formula; space group; system; functional; remark; result; experiment
Ga2AlPAs2; P3m1, trigonal; (11-20)-plane biaxial strain: +1.5%; r²SCAN; doubtful; "average electronic part of the relative permittivity 9.945; directionally averaged long-wavelength refractive index 3.154"; -
Na4Ga4SSe7; P3m1, trigonal; -; r2SCAN+D3(BJ); -; mean density of states in a window of roughly ±0.4 eV centred on E_F 0.814 states/eV per atom; -
YInSe2Cl2; -; ultrathin sheet; GGA-PBEsol; -; m_h* (harmonic average over directions) 0.960 mₑ; -
TiSn2Se6; -; ultrathin sheet, uniaxial Δa/a_0 = +1.5%, with a the shortest lattice vector; GGA-PBEsol; -; electron work function 5.74 eV; -
AgCuGa2Se4; I-4; -; GGA-PBE; doubtful: the gap is so narrow that the bands may be crossed or inverted; theoretical E_gap 0.02 eV; -
KBaNiO3; Cmce; -; PBE+U; -; highest spin magnetic moment among all atomic sites 1.970 Bohr magnetons; -
yttrium orthoniobate; P2_1/c, monoclinic; (001)-plane biaxial strain: +2.4%; GGA-PBEsol; -; theoretical E_gap 2.26 eV; unstrained YNbO4 (C2/c): optical gap = 4.4 eV (luminescence excitation spectrum)
TiVGe2Si2; F222, orthorhombic; [100] axis strained uniaxially by -1.6%; GGA-PBE; -; "cell parameter a 4.750 angstrom; lattice constant b 8.358 angstrom; lattice parameter c 8.632 angstrom; calculated density 5.818 g/cm3; mean distance to the closest neighbouring atom 2.552 angstrom; shortest bond length from Si to its first coordination sphere 2.543 angstrom"; -
Ti2SiGe; Pmma; +4.5% biaxial strain in the (100) plane; WC; -; mean density of states in a window of roughly ±0.2 eV centred on E_F 0.417 states/eV per atom; -
TaN; P-62m; +1.6% uniaxial strain along [0001], other dimensions held; GGA-PBE; -; mean density of states in a window of roughly ±0.2 eV centred on E_F 0.097 states/eV per atom; -
SnSi3; R3m, rhombohedral; -; LDA; without LO-TO splitting; top zone-centre optical mode 476 cm⁻¹; -
Li2TaNbO6; C2; -1.5% biaxial strain in the (001) plane; LDA; -; theoretical direct gap E_g,dir 3.686 eV; -